crystal, space group, case, functional, remark, calculated Eg [eV], experimental value
PbCr2O5, P21/m, -, hybrid DFT (HSE06), not the ground state, 2.5, -
Zr2TiMoS8, P-3m1, -, rev-vdW-DF2, -, 0.0, -
Rb2PdBrCl2I, Amm2, -, DFT (r2SCAN), -, 1.3, -
Mn2Al3Ga3, C222, -, HISS, -, 0.0, -
Cs2NaVI6, P-3m1, +3% shear strain between [1-100] and [0001], MS0, -, 0.0, -
NiNb2O6, P-421m, -, PBEsol+DMFT, -, 2.4, "NiNb2O6 (columbite-type orthorhombic, Pbcn): band gap = 2.2 eV"
Al3BP4, R3m, -, CAM-B3LYP, -, 5.2, -
Mg3Mn3Se2Te4, P3m1, -, DFT (r2SCAN), -, 0.7, -
Co2Pd2Si, Cmmm, -, DFT (PBEsol), -, 0.0, -
In5BiSe4, Immm, -, DFT (PBEsol), -, 0.0, -
BaLuCuS3, Cmcm, -, hybrid DFT (HSE06), -, 2.1, -
Ga4Al3P6As, R3m, -, DFT (PBEsol), -, 1.2, -
Au2InAsSe4, I-4, on the lattice of Au2GaAsSe4, hybrid DFT (HSE06), -, 0.9, -
BaOsF6, R-3m, at 5 GPa, hybrid DFT (HSE06), -, 2.1, -
CsRb3Cu2Sn2, Pm, +1% biaxial strain in the (010) plane, N12, -, 0.0, -
Mg3Sn2ZnO6, P4mm, at 6 GPa, HSE06+D3, -, 2.4, -
V6O, P-31m, on the lattice of Ti6O, hybrid DFT (HSE06), -, 0.0, -
Ga2Al4N3As3, Cm, -, mBEEF, -, 0.0, -
BeLi2F4, I-42m, -, TASK, -, 12.3, -
WMoSSe3, P21/m, at 1.5 GPa, HSE06@PBE, -, 1.2, -
Sn3Te, I-4, -, WC, -, 0.0, -
ZrPdPb, F-43m, on the lattice of TiPdPb, SOGGA11-X, -, 1.7, -
Ga4Sb3As7, R3, on the lattice of Ga4Al3As7, hybrid DFT (HSE06), -, 0.0, -
In4BSb2As3, R3m, -, SCAN+rVV10, -, 0.0, -
VIr3, Pm-3m, -, WC, -, 0.0, -
Ti8Ir3Cu5, P4mm, -, DFT (PBEsol), -, 0.0, -
MgVF6, C2/m, -1% biaxial strain in the (100) plane, hybrid DFT (HSE06), -, 3.0, -
Ag2ZnSiTe4, I-4, on the lattice of Na2ZnSiTe4, TASK, -, 1.0, -
Mg2Zn3S2Se3, Imm2, -, vdW-DF2, -, 2.0, -
Cs2RbFeF6, I4/m, spins ferromagnetic, DFT (r2SCAN), -, 2.7, -
β-manganese monoboride, -, "+1.5% biaxial strain in the (010) plane, other dimensions held", DFT (PBEsol), -, 0.0, "unstrained MnB (Pnma): band gap = 0 eV (a metal, no gap)"
AsO2 (arsenic dioxide), Pmna, at 3 GPa, HSE06+D3(BJ), -, 0.0, -